DFT results

α-quartz SiO2 (P3221), vacancy of Si next to interstitial H, net spin 1 μB at charge -2 and 0 μB at charge -3, in a metastable form at charge -3 by DD-r2SCAN (remark: one charge is never the lowest (negative U); an unsure charge correction; such values missed their lab check) → structural relaxation energy of the q = -2 state from the atomic positions of the q = -3 state 1.94 eV, structural relaxation energy of the q = -3 state from the atomic positions of the q = -2 state 2.73 eV
CuAu-type In0.5Ga0.5As, substitutional Os impurity at the Ga site (Os_Ga), In and Ga in alternate (001) planes (the real alloy is mostly random), charge +1, atom: In with 4 As at 2.62 to 2.68 Å, 4.2 Å from the defect by HSE06 ΔSCF on r2SCAN geometries (remark: such values missed their lab check, which had only other elements; one k-point can split like atoms by about 0.3 eV) → ΔBE(In 3d) vs. defect-free bulk 0.15 eV
pseudomorphic Si0.75Ge0.25 on Si(001), Si atom (bonded to 1 H at 1.68 Å, 3 Si at 2.33 to 2.34 Å and 1 Ge at 2.57 Å; bonded to the added H; 7.8 Å into the Si0.75Ge0.25 from the other interface) at interstitial H (charge -1; 7.8 Å into the Si0.75Ge0.25 from the interface) in a stack by HSE06 ΔSCF (remark: atoms' shifts narrowly missed their lab check; one small model of the interface; the frozen core made Si's shifts 12% too large in test molecules) → Si 2p CLS vs. the mean BE in the defect-free Si0.75Ge0.25 interior -0.41 eV
zinc blende GaP, Cd-Si pair (Cd_Ga–Si_Ga), charge 0, Cs symmetry, local vibrational mode: the 3rd highest of 3 by r2SCAN meta-GGA → change in harmonic wavenumber when the defect's silicon-28 atom is replaced by silicon-30 -8.0 cm⁻¹
Ni(iPr-dad)2 adsorbed on Ni/Si-terminated NiSi(111) precovered with 3.9 Cl per nm², 1.54 nm² cell, iPr-dad: 1,4-diisopropyl-1,4-diazabutadiene by optB88-vdW//rev-vdW-DF2 (remark: the same calculation in rev-vdW-DF2 missed its lab check on clean surfaces; includes a transfer of charge that depends on the cell, and is probably overstated; the search may have missed a lower arrangement of the layer) → adsorbate binding energy (negative = attractive) -1.74 eV
aqueous cleavage of the Si-Ge bond of SiH2-Ge on an edge of a ten-atom cage cut from silicon and capped with H, as on a (100) face, with Si elsewhere (a cluster model of SiGe) by HF2⁻, 1 M etchant, 3 more waters treated explicitly, associative channel by PBE0-D3(BJ)/SMD//B3LYP-D4 (remark: this method missed its lab check) → Gibbs free energy of the reactant complex relative to the separated reactants at 25 °C 27.4 kJ mol⁻¹, ΔG of TS1 for Si-F bond formation at 25 °C with respect to the separate reactants 63.2 kJ mol⁻¹, Gibbs free energy of the first intermediate (adduct) relative to the separated reactants at 25 °C 51.3 kJ mol⁻¹, ΔG of the second intermediate vs. separated reactants (bond broken, new group bound to the center, 25 °C) 65.3 kJ mol⁻¹, Gibbs free energy of TS3 (H transfer) relative to the separated reactants at 25 °C 69.9 kJ mol⁻¹, relative free energy of the product complex (PC) at 25 °C, with the sum of the isolated reactants set to zero -3.9 kJ mol⁻¹
hexagonal GaN, Mn-S pair (Mn_Ga–S_N), charge 0, Cs symmetry, local vibrational mode: the 3rd highest of 3, mainly a stretch of Mn-S, in a phonon gap by RPBE at r2SCAN's lattice (remark: its lab check passed, but had no case like this) → harmonic wavenumber ν̃ 391 cm⁻¹
wurtzite AlN (No. 186), Mg-Zr pair (Mg_Al–Zr_Al), charge +1, spin 1/2, about Cs symmetry, nucleus: Mg with 4 N at 1.99 to 2.18 Å, part of the defect, 2.18 Å from the atom with the most spin by HSE06 hybrid DFT → ²⁵Mg quadrupolar coupling constant C_Q 19.1 MHz, EFG asymmetry (V_xx − V_yy)/V_zz 0.33, net spin within the atom's Voronoi cell 0.029 electrons, s-orbital spin population in the atom's PAW sphere -0.003 electrons, l = 1 component of the spin population in the atom's PAW sphere 0.008 electrons, d-orbital spin population in the atom's PAW sphere 0.005 electrons